1. fcc palladium, substitutional cobalt impurity ($\mathrm{Co_{Pd}}$), 1/27 substitution: DFT-PBEsol unit-cell edge length a 3.864 Å, average distance from the dopant site to its 12 nearest neighbors 2.700 Å, relative change in volume per atom -0.673 %
2. GaRhTh in P$\bar{6}$2m, zirconium on the thorium site ($\mathrm{Zr_{Th}}$), with 16.7% zirconium: DFT-r2SCAN unit-cell edge length a 7.145 Å, length of lattice vector c 4.018 Å, average distance from the dopant site to its 11 nearest neighbors 3.043 Å, relative change in volume per atom -2.678 %
3. Ga$_{3}$InSeS$_{3}$ in P3m1, arsenic on the selenium site ($\mathrm{As_{Se}}$), 1/4 substitution: PBE+D3(BJ) unit-cell edge length a 3.729 Å, length of lattice vector c 15.51 Å, average distance from the dopant site to its 3 nearest neighbors 2.397 Å, relative change in volume per atom -0.932 %
4. chalcopyrite silver indium telluride: DFT-PBEsol unit-cell edge length a 6.430 Å, length of lattice vector c 12.77 Å, crystallographic density D$_{x}$ 6.012 g/cm³, mean nearest-neighbour (NN) spacing 2.762 Å, mean In–neighbor distance (4 nearest neighbors) 2.811 Å [experiment: a = 6.42, c = 12.59 Å (chalcopyrite, 298 K), density = 6.12 g/cm³ (chalcopyrite, X-ray)]
5. ordered AlP$_{0.2}$As$_{0.8}$ in R3m: DFT-PBEsol unit-cell edge length a 3.990 Å, length of lattice vector c 48.87 Å
6. scandium aluminate in R3c: DFT-PBE unit-cell edge length a 5.110 Å, length of lattice vector c 13.36 Å, crystallographic density D$_{x}$ 3.957 g/cm³, mean nearest-neighbour (NN) spacing 1.929 Å, minimum distance between any two atoms 1.893 Å [experiment: ScAlO3 (perovskite, Pnma): density = 4.28 g/cm³]
7. cubic Laves phase Ir$_{2}$Sr, ruthenium on the iridium site ($\mathrm{Ru_{Ir}}$), 1/16 substitution: DFT-PBEsol unit-cell edge length a 7.655 Å, average distance from the dopant site to its 6 nearest neighbors 2.684 Å, relative change in volume per atom 0.298 %
8. ordered WSe$_{1.5}$Te$_{0.5}$ in P3m1, bismuth on the tungsten site ($\mathrm{Bi_{W}}$) (next to 6 Se), 1/8 substitution: PBE+D3(BJ) unit-cell edge length a 3.438 Å, length of lattice vector c 12.81 Å, average distance from the dopant site to its 6 nearest neighbors 2.769 Å, relative change in volume per atom 5.082 %
9. NbSiC2 in P3m1, N substituting for C (site 1 of 6), 16.7% N: DFT-r2SCAN unit-cell edge length a 3.183 Å, length of lattice vector c 16.55 Å, average distance from the dopant site to its 4 nearest neighbors 2.042 Å, relative change in volume per atom -1.415 %
10. NiSi$_{3}$P$_{4}$ in Fmm2, gallium on the silicon site ($\mathrm{Ga_{Si}}$) (site 2 of 2), +0.75% (110) epitaxial strain, dopant fraction 1/12: DFT-PBEsol unit-cell edge length a 7.281 Å, cell length b 7.356 Å, length of lattice vector c 10.43 Å, average distance from the dopant site to its 4 nearest neighbors 2.328 Å, relative change in volume per atom 0.212 %
11. ZrSiC$_{2}$ in R3m, +3.6% biaxial strain in the (0001) plane, indexed on the ordered cell: DFT-PBEsol unit-cell edge length a 3.402 Å, length of lattice vector c 16.53 Å
12. magnesium germanium nitride in P3m1: DFT-PBE unit-cell edge length a 3.244 Å, length of lattice vector c 5.418 Å